Within r²SCAN, Al4AuPd (P4/mmm) is found to have a density of 6.45 g/cm³, an energy above competing phases of 12 meV/atom, a cohesive energy of 4.21 eV/atom and a states at Fermi level of 0.35 per eV per atom.

Within r²SCAN, KLaCdO3 (R3m) is found to have a net moment of 0.00 μB/atom.

Ir8PtRh (P4/m) was studied in r²SCAN, where its reflectance at 58.4 nm by TDDFT equals 29.9 %, its reflectance at 30.4 nm by TDDFT equals 2.91 %, its depth of absorption at 58.4 nm by TDDFT equals 3.5 nm and its depth of absorption at 30.4 nm by TDDFT equals 14.2 nm.

I4La4Os (C2/c) was studied in r²SCAN, where its volume equals 38.7 Å³/atom.